Computed values

We ran a search for surface states (r2SCAN) on beta-TaON (remark: may differ on a face or cut of like energy) and found that its theoretical reach of empty surface states into the gap is 0.00 eV, its theoretical reach of filled surface states into the gap is 0.23 eV and its theoretical part of the gap that surface states fill is 0.23 eV.
We ran DFT (r2SCAN) on Sr3Cu8Sn4 (P63mc) and found that its volume is 19.6 Å³ per atom.
We ran DFT (r2SCAN) on AgCuZnSiTeS3 (P1) and found that its density is 4.77 g/cm³, its energy above competing phases is 63 meV/atom and its cohesive energy is 3.51 eV/atom.
We ran r2SCAN+rVV10 on the (001) AgCuIn2Te2Se2 surface (C2) and found that its surface energy is 0.46 J/m².
When MoSb2O6 (C2/m) is calculated with G0W0 from r2SCAN, the theoretical band gap by G0W0 is 3.06 eV.
When Al7SbSi16O42(O2)3 (P1) is calculated with hybrid DFT (HSE06), the theoretical band gap with spin-orbit coupling is 5.56 eV.
We ran DFT (r2SCAN) on a neutral Zn vacancy in Cu2ZnSiTeSe3 (Cm) and found that its change of the net moment by a vacancy is 0.00 μB.
We ran r2SCAN+rVV10 on the (100) Ca35ZrN12Te18 surface (P1) and found that its surface energy is 0.85 J/m².
We ran DFT (r2SCAN) on Fe53Ni (R32) and found that its formation energy is 0.14 eV per atom.
We ran DD-r2SCANH with spin-orbit coupling on SrTiN2 (P4/nmm) and found that its excess of the least direct gap over the band gap by DD-r2SCANH is 0.00 eV.
We ran r2SCAN+U on LiNiBO3 (C2/c) and found that its shear modulus is 39 GPa and its Young's modulus is 104 GPa.
When Sr3InCrO6 (R-3c) is calculated with DFT (r2SCAN), the volume is 13.8 Å³ per atom.
We ran DFT (r2SCAN) on La7ScTi8Sb8O48 (P312) and found that its net magnetic moment is 0.00 μB per atom.
When Sr7Mg16TiO24 (Fmm2) is calculated with DFT (r2SCAN) (remark: the magnetic order is undecided), the net magnetic moment is 0.04 μB per atom.
When the (10-10) NaAu2Zn3 surface (P6/mmm) is calculated with DFT (r2SCAN), the adsorption energy of whole CH4 in r2SCAN is -0.09 eV.
When Ge2Te3 (P1) is calculated with DFT (r2SCAN), the formation energy is -0.07 eV per atom.
We ran DFT (r2SCAN) on Sc10Ge3Sb3 (Amm2) and found that its formation energy is -0.93 eV per atom.
When Ca15Ti16O48 (Pm) (treated as non-magnetic) is calculated with DFT (r2SCAN), the formation energy is -3.36 eV per atom.
We ran hybrid DFT (HSE06) on Sc2InSe4 (C2/m) and found that its theoretical band gap is 2.05 eV.
We ran hybrid DFT (HSE06) on ordered Sr0.5Ca0.5O2 (C2) and found that its theoretical band gap is 5.08 eV.
When YCuTeS (P21/c) is calculated with r2SCAN+rVV10, the theoretical least direct gap is 0.72 eV.
We ran DFT (r2SCAN) on Y16RhHf15O56 (R-3m) (remark: the magnetic order is undecided) and found that its net magnetic moment is 0.01 μB per atom.
We ran DFT (r2SCAN) on K24Ag7TiF48 (P-1) and found that its density is 3.33 g/cm³, its energy above competing phases is 1 meV/atom and its cohesive energy is 3.60 eV/atom.
When Ag2(NO3)Br (Pnma) is calculated with the study of doping limits (r2SCAN, against HSE06's band edges), the n-type doping limit below the conduction-band bottom is 1.74 eV and the p-type doping limit above the valence-band top is 0.35 eV.